amorphous SiO2/HfO2 with an oxide layer of 75% Dy and 25% Ce / r2SCAN (remark: a learned potential made the glass) / change in threshold voltage: -0.515 V / increase in stack thickness: 2.62 Å / energy per cation relative to the crystalline oxide: 0.110 eV